First-principles data

## Ta8CaPd7 (#8), middle pair
PBEsol results
defect pairing energy (negative when pairing is favourable): -0.356 eV

## Cu3Au-type TiPt3, Co_Pt, 1 in 24
r²SCAN results
density of states within about 0.4 eV of the Fermi energy: 0.557 states/eV per atom

## PdPt3Au2Zn2 (#107)
HSE06 results
remark: doubtful: it includes the strain energy of another functional's geometry
enthalpy of formation: -0.40 eV/atom

## Ag4Cu3 (R-3m), neutral Cu vacancy (next to 12 Cu), 28-atom cell
r²SCAN results
density of states within about 0.4 eV of the Fermi energy: 0.275 states/eV per atom

## CaS2C2O6F6 (#148)
HSE06+D3 results
calculated minimum direct energy gap: 8.524 eV

## LaPd8In2 (P-1), (010) surface, 18.5 Å film
N12 results
density of states within about 0.2 eV of the Fermi energy: 0.410 states/eV per atom

## WZrSe3Te (P-3m1)
LDA results
density of states within about 0.4 eV of the Fermi energy: 0.266 states/eV per atom

## W8Ge2GaSi13 (Imm2), far pair
PBEsol results
density of states within about 0.4 eV of the Fermi energy: 0.203 states/eV per atom

## TaNb2Rh3 (#123), neutral V_Ta, 24-atom cell
r²SCAN results
average nearest-neighbor outward relaxation at the defect site: -0.084 Å
largest host-atom relaxation distance: 0.156 Å

## MgGa8 (#139)
HISS results
atomic volume: 18.2 Å3/atom

## Ti5In(010) surface (#38), 8.8 Å film
LDA results
density of states within about 0.2 eV of the Fermi energy: 1.511 states/eV per atom

## Ti5Al2N3 (R-3m), neutral Al-on-N antisite (site 1 of 2), 40-atom cell, from the pure elements
LDA results
remark: doubtful: it includes the strain energy of another functional's geometry
formation enthalpy: 8.55 eV

## Hf3Ir2CuAl3(10-10) surface (#189), 6.2 Å film
HSE06 results
remark: doubtful: it includes the strain energy of another functional's geometry
surface energy σ: 2.39 J/m2

## HfSHBr (#160)
rev-vdW-DF2 results
atomic volume: 17.5 Å3/atom

## Pd8Cu3 (C2/m), (100) surface, 8.3 Å film
MEAM (force field) results
surface energy σ: 1.74 J/m2

## RbKAu2S2 (Amm2), As substituting for S (6-fold site), 1 in 8
r2SCAN+D3(BJ) results
total spin magnetic moment of the cell: 1 μ_B
largest atomic spin magnetic moment: 0.341 μ_B

## Mn2IrRh2PtAlGa (I212121)
N12 results
remark: doubtful: it includes the strain energy of another functional's geometry
enthalpy of formation: -0.56 eV/atom

## BaBi2O6 (#162), S_O, 1 in 18
MACE-MPA-0 (machine-learned potential) results
substitution energy E_sub: 1.67 eV

## V2Mo2Ge3Si5 (#38), Zr_V (next to 3 Ge and 7 Si), 1 in 6
LDA results
density of states within about 0.4 eV of the Fermi energy: 0.355 states/eV per atom

## WRuGe2 (Fm-3m), (110) surface, 6.5 Å film
HSE06 results
E_vac − EF: 4.57 eV

## Y3CoAlS7 (#173), neutral V_Y, 24-atom cell
r²SCAN results
remark: doubtful: the moment doesn't fit the electron count, so bands are partly filled on this k-mesh
calculated widest band gap in the vicinity of the Fermi level: 0.847 eV
calculated ε(lowest unoccupied) − ε(highest occupied): 0.000 eV

## Li2O (Pnma), (010) surface, 7.7 Å film
HSE06 results
CBM depth below vacuum: 0.94 eV

## Mo2PtC (#164)
HSE06 results
calculated band gap: 0.00 eV

## Sc2Zn(100) surface (#62), 6.1 Å film
PBEsol results
density of states within about 0.2 eV of the Fermi energy: 1.389 states/eV per atom